When Zn2Al3 (Immm) is calculated with PET-MAD-S 1.6 (machine-learned potential), the B_0 is 67 GPa. When substitutional Si on the Al site (Si_{Al}) (site 3 of 5) in GaAl5N6 (P3m1) (doped with 5% silicon) is calculated with HSE03, the calculated maximum gap around the Fermi energy is 4.069 eV and the calculated energy gap between occupied and unoccupied states is 0.000 eV. When substitutional Bi on the Ge site (Bi_{Ge}) (next to 1 Ge and 3 Sn) in SnGe3 (P3m1) (site fraction 1/27) is calculated with DFT-PBEsol, the mean density of states in a window of roughly ±0.4 eV centred on E_F is 0.171 states/eV per atom. We ran DFT (LDA) on Hf2SSe2Te (P3m1) (remark: doubtful) and found that its mean density of states in a window of roughly ±0.4 eV centred on E_F is 0.165 states/eV per atom. We ran DFT-PBE on the (111) facet of copper(I) oxide (Cu2O) (Pn-3m) (7.4 Å slab) and found that its nearest-neighbor distance averaged over all atoms is 1.869 Å, its height difference between the highest and lowest nuclei in the film is 6.300 Å and its closest atom–atom distance is 1.850 Å. We ran DFT-PBEsol on a Heusler FeCo2In(110) slab (6.2 Å slab) and found that its mean density of states in a window of roughly ±0.2 eV centred on E_F is 0.973 states/eV per atom, its DOS spin polarization near E_F is -56.89 % and its largest atomic spin magnetic moment is 2.794 μB. We ran DFT-PBE on the (10-11) facet of indium(III) sulfide (In2S3) (R-3c) (5.5 Å slab) and found that its nearest-neighbor distance averaged over all atoms is 2.472 Å, its height difference between the highest and lowest nuclei in the film is 5.082 Å and its closest atom–atom distance is 2.400 Å. We ran MACE-MPA-0 (machine-learned potential) on SrTiNi2Sb2 (R3m) and found that its minimum optical phonon frequency ω_min at the Γ point (imaginary modes negative) is 74.39 cm⁻¹.